Calculated properties

DFT-r2SCAN predicts that the (101) surface of La2BeB7 [Pmc21] has a specific surface energy of 2.1 J m⁻².

DFT-PBEsol predicts that rock-salt VC (100) has a specific surface energy of 1.5 J m⁻². As measured, VC (Fm-3m) has a mean surface energy of 1.35 J/m².

DFT-r2SCAN gives trigonal Ac3O4 (01-13) [P-3m1] a specific surface energy of 0.6 J m⁻².

DFT-r2SCAN predicts that rhombohedral Al3Ga5GeO14 (01-12) [R3] (remark: may be polar) has a specific surface energy of 1.6 J m⁻².

DFT-r2SCAN predicts that rhombohedral RhNi3Se8 (01-12) [R-3] has a specific surface energy of 0.5 J m⁻².

DFT-r2SCAN predicts that orthorhombic GaKO2 (102) [Pbca] (remark: perhaps lowered by a distortion) has a specific surface energy of 1.0 J m⁻².

r2SCAN+U gives trigonal Cr5Mn2SbO12 (01-11) [P-3m1] (remark: may be polar) a specific surface energy of 1.5 J m⁻².

r2SCAN+rVV10 gives the (101) surface of Rh8CdZn7Sb8 [Immm] a specific surface energy of 1.1 J m⁻².

DFT-r2SCAN gives Heusler AlNi2Sc (111) (without spin polarization) a specific surface energy of 1.9 J m⁻².

r2SCAN+rVV10 gives orthorhombic Ga3Se2S (001) [Cmcm] a specific surface energy of 0.1 J m⁻².

DFT-r2SCAN predicts that triclinic ZnB6N6 (010) [P-1] has a specific surface energy of 0.0 J m⁻².

DFT-r2SCAN predicts that monoclinic GaFe8 (31-2) [C2/m] has a specific surface energy of 2.3 J m⁻².

DFT-r2SCAN predicts that monoclinic TcMg16Sb7N24 (101) [Pm] (remark: may be polar) has a specific surface energy of 1.1 J m⁻².

DFT-PBEsol predicts that orthorhombic SnNb3Ti5O (100) [C2221] has a specific surface energy of 2.1 J m⁻².

DFT-PBEsol predicts that hexagonal V2Zr3Si3C (11-22) [P63/mcm] has a specific surface energy of 2.5 J m⁻².

DFT-r2SCAN predicts that the (110) surface of NaBaScMoO6 [F-43m] has a specific surface energy of 1.2 J m⁻².

DFT-r2SCAN predicts that hexagonal SnFeNb (20-21) [P-62m] has a specific surface energy of 1.4 J m⁻².

DFT-r2SCAN predicts that rhombohedral In2Zr3Sc3 (10-11) [R-3m] has a specific surface energy of 1.4 J m⁻².

DFT-r2SCAN predicts that rhombohedral Re3WZr2 (10-11) [R-3] has a specific surface energy of 3.1 J m⁻².

DFT-r2SCAN gives tetragonal NiCu2Si (213) [I-4m2] (without spin polarization) a specific surface energy of 1.6 J m⁻².

DFT-r2SCAN gives hexagonal Pt5Mg3B (10-10) [P-62m] a specific surface energy of 1.6 J m⁻².

DFT-r2SCAN gives monoclinic Ti2NiS4 (001) [C2/m] a specific surface energy of 0.5 J m⁻².

r2SCAN+rVV10 gives the (010) surface of Ba8Ga3 [C2/m] a specific surface energy of 0.5 J m⁻².

DFT-r2SCAN predicts that the (311) surface of TaFeGe [F-43m] has a specific surface energy of 2.3 J m⁻².